Calculated properties

Within PBEsol on rescaled r2SCAN geometries, cleavage through a sheet of Rh on Cu sites in the (111) plane of Cu (Fm-3m) (4.52 Rh per nm² or 1 per 4 primitive cells of the plane, neutral cell, cut between atomic planes 2.06 Å apart) (remark: the same calculation in r2SCAN missed its lab check) is found to have a segregation energy per Rh atom from the bulk to the relaxed fracture surface (negative for an embrittler) of 0.22 eV and a relative shift of the relaxed separation work from the pure-crystal value of 4.8 %.